First-principles data

Compound & Symmetry & Method & Result \\
\hline
tetragonal Nb$_{2}$RuB$_{2}$ & P4/mnc, no. 128 & DFT (r2SCAN) & single-axis rms displacement u$_{rms}$ (Nb, 298 K) 0.052 angstrom; single-axis rms displacement u$_{rms}$ (Ru, 298 K) 0.053 angstrom; single-axis rms displacement u$_{rms}$ (B, 298 K) 0.066 angstrom \\
Cr2(PO4)(P2O7) & C2/c & r2SCAN+U & single-axis rms displacement u$_{rms}$ (Cr, 298 K) 0.062 angstrom; single-axis rms displacement u$_{rms}$ (P, 298 K) 0.064 angstrom; single-axis rms displacement u$_{rms}$ (O, 298 K) 0.091 angstrom \\
monoclinic Li$_{2}$TaO$_{3}$ & C2/m, no. 12 & DFT (r2SCAN) & single-axis rms displacement u$_{rms}$ (Li, 298 K) 0.148 angstrom; single-axis rms displacement u$_{rms}$ (Ta, 298 K) 0.060 angstrom; single-axis rms displacement u$_{rms}$ (O, 298 K) 0.078 angstrom \\
Sr3SnN & Pm-3m & r2SCAN+rVV10 & single-axis rms displacement u$_{rms}$ (Sr, 298 K) 0.109 angstrom; single-axis rms displacement u$_{rms}$ (Sn, 298 K) 0.114 angstrom; single-axis rms displacement u$_{rms}$ (N, 298 K) 0.095 angstrom \\
tetragonal TmCoIn$_{5}$ & P4/mmm, no. 123 & DFT (r2SCAN) & single-axis rms displacement u$_{rms}$ (Tm, 298 K) 0.081 angstrom; single-axis rms displacement u$_{rms}$ (Co, 298 K) 0.087 angstrom; single-axis rms displacement u$_{rms}$ (In, 298 K) 0.093 angstrom \\
La3HfSb5 & P63/mcm & r2SCAN+rVV10 & single-axis rms displacement u$_{rms}$ (La, 298 K) 0.090 angstrom; single-axis rms displacement u$_{rms}$ (Hf, 298 K) 0.079 angstrom; single-axis rms displacement u$_{rms}$ (Sb, 298 K) 0.087 angstrom \\
cubic CaIn & Pm$\bar{3}$m, no. 221 & DFT (r2SCAN) & single-axis rms displacement u$_{rms}$ (Ca, 298 K) 0.123 angstrom; single-axis rms displacement u$_{rms}$ (In, 298 K) 0.141 angstrom \\
trigonal Tl$_{2}$SnF$_{6}$ & P$\bar{3}$m1, no. 164 & DFT (r2SCAN) & single-axis rms displacement u$_{rms}$ (Tl, 298 K) 0.176 angstrom; single-axis rms displacement u$_{rms}$ (Sn, 298 K) 0.119 angstrom; single-axis rms displacement u$_{rms}$ (F, 298 K) 0.177 angstrom \\
cubic NaPrTe$_{2}$ & Fd$\bar{3}$m, no. 227 & r2SCAN+rVV10 & single-axis rms displacement u$_{rms}$ (Na, 298 K) 0.158 angstrom; single-axis rms displacement u$_{rms}$ (Pr, 298 K) 0.109 angstrom; single-axis rms displacement u$_{rms}$ (Te, 298 K) 0.109 angstrom \\
monoclinic Al$_{2}$V$_{2}$O$_{7}$ & C2/c, no. 15 & r2SCAN+U & single-axis rms displacement u$_{rms}$ (Al, 298 K) 0.073 angstrom; single-axis rms displacement u$_{rms}$ (V, 298 K) 0.079 angstrom; single-axis rms displacement u$_{rms}$ (O, 298 K) 0.095 angstrom \\
monoclinic CuInAl$_{4}$Se$_{8}$ & C2, no. 5 & DFT (r2SCAN) & single-axis rms displacement u$_{rms}$ (Cu, 298 K) 0.138 angstrom; single-axis rms displacement u$_{rms}$ (In, 298 K) 0.109 angstrom; single-axis rms displacement u$_{rms}$ (Al, 298 K) 0.103 angstrom; single-axis rms displacement u$_{rms}$ (Se, 298 K) 0.105 angstrom \\
monoclinic Ti$_{3}$Nb$_{2}$C$_{4}$ & C2/m, no. 12 & DFT (r2SCAN) & single-axis rms displacement u$_{rms}$ (Ti, 298 K) 0.052 angstrom; single-axis rms displacement u$_{rms}$ (Nb, 298 K) 0.050 angstrom; single-axis rms displacement u$_{rms}$ (C, 298 K) 0.059 angstrom \\